Calculated properties

## α-Al2O3 [R-3c], Au on Al's site, net spin 1 μB at charge -1 and 0 μB at charge -2
DFT (r2SCAN) results
ΔQ (-1/-2): 6.01 amu^½ Å
maximum atomic displacement between charge states -1 and -2: 0.40 Å

## B1 MgO, Ti at the Mg position (TiMg), total magnetic moment 0 μB for q = +2 and 1 μB for q = +1
DD-r²SCAN results
ΔQ (+2/+1): 1.18 amu^½ Å
maximum atomic displacement between charge states +2 and +1: 0.12 Å

## N interstitial defect near the interface between SiO2 and the underlying Si3N4, depth 1.1 Å in amorphous SiO2 measured from interface 2, bonds to 1 N and 1 Si in the +1 charge state and to 3 Si in the -3 state
hybrid DFT (HSE06) results
remark: one site in one model; includes a wider rearrangement of the stack; the defect moves or rebonds away from this site; not converged with the cell's size; an unsure charge correction; this method missed its lab check; includes rebonding
ΔQ (-1/-3): 16.7 amu^½ Å

## alpha-quartz O2Si, vacancy-H pair (Vac_Si–H_i), spin magnetic moments of 1 and 0 μB in charge states 0 and -1, respectively, metastable in charge state -1
DD-r²SCAN results
ΔQ (0/-1): 6.80 amu^½ Å
maximum atomic displacement between charge states 0 and -1: 1.03 Å

## wurtzite AlN [P63mc], Cr on Al's site, net spin 4 μB at charge -1 and 5 μB at charge -2
hybrid DFT (HSE06) results
ΔQ (-1/-2): 1.56 amu^½ Å
maximum atomic displacement between charge states -1 and -2: 0.22 Å

## diamond cubic Si, Bi-S pair (BiSi–SSi), total magnetic moment 0 μB for q = +1 and 1 μB for q = 0
DD-r²SCAN results
remark: it has rearranged away from the named sites
ΔQ (+1/0): 0.61 amu^½ Å
maximum atomic displacement between charge states +1 and 0: 0.06 Å

## beta-Ga2O3 [C2/m], Li on Ga's site next to interstitial H, on the Ga site with 4 O neighbours at a mean 1.84 Å, net spin 1 μB at charge 0 and 0 μB at charge -1
HISS results
ΔQ (0/-1): 2.43 amu^½ Å
maximum atomic displacement between charge states 0 and -1: 0.18 Å

## diamond (C), nitrogen–vacancy centre (NC–VC), total magnetic moment 1 μB for q = 0 and 2 μB for q = -1
HISS results
remark: may be a broken-symmetry spin state
ΔQ (0/-1): 0.38 amu^½ Å
maximum atomic displacement between charge states 0 and -1: 0.06 Å

## m-HfO2, W-vacancy pair (WHf–VHf), total magnetic moment 0 μB for q = 0 and 1 μB for q = -1
hybrid DFT (HSE06) results
remark: one charge is never the lowest (negative U)
ΔQ (0/-1): 5.88 amu^½ Å
maximum atomic displacement between charge states 0 and -1: 1.08 Å

## InGaZnO4 [P2/m], Sn on Ga's site next to a vacancy of Zn, with its cations ordered, net spin 1 μB at charge +2 and 0 μB at charge +1
hybrid DFT (HSE06) results
remark: one charge is never the lowest (negative U)
ΔQ (+2/+1): 3.15 amu^½ Å
maximum atomic displacement between charge states +2 and +1: 0.27 Å

## 4H-CSi, Si-vacancy pair (SiC–VC), on a hexagonal C lattice site and a quasi-cubic C lattice site, respectively, total spin moment 0 μB in the 0 charge state and 1 μB in the -1 charge state
hybrid DFT (HSE06) results
ΔQ (0/-1): 1.58 amu^½ Å
maximum atomic displacement between charge states 0 and -1: 0.13 Å

## monoclinic O2Zr [P21/c], As at the Zr position (AsZr), total magnetic moment 0 μB for q = +1 and 1 μB for q = 0
hybrid DFT (HSE06) results
remark: one charge is never the lowest (negative U)
ΔQ (+1/0): 4.91 amu^½ Å
maximum atomic displacement between charge states +1 and 0: 0.60 Å

## beta-N4Si3, C-vacancy pair (CN–VN), first N site 3-coordinate by Si, mean 1.74 Å, second N site 3-coordinate by Si, mean 1.74 Å, spin-only moments 0 μB (charge -2) and 1 μB (charge -3)
DFT (r2SCAN) results
remark: the pair isn't bound at some charges
ΔQ (-2/-3): 1.43 amu^½ Å
maximum atomic displacement between charge states -2 and -3: 0.16 Å

## HfO4Zr [Pc], C-H pair (C_O–H_i), on the O sublattice with 2 Hf and 1 Zr neighbours, average bond length 2.11 Å, total magnetization 1 μB for q = +2 and 0 μB for q = +1, in a metastable structure at q = +1
DFT (r2SCAN) results
remark: it has rearranged away from the named sites; one charge is never the lowest (negative U)
ΔQ (+2/+1): 2.06 amu^½ Å
maximum atomic displacement between charge states +2 and +1: 0.22 Å

## wurtzite GaN [P63mc], Li on Ga's site next to interstitial F, net spin 0 μB at charge +1 and 1 μB at charge 0
DFT (r2SCAN) results
remark: the same atoms are lower as another defect; the spin is unsure; may be a broken-symmetry spin state; one charge would lose its carrier to a band
ΔQ (+1/0): 2.72 amu^½ Å
maximum atomic displacement between charge states +1 and 0: 0.45 Å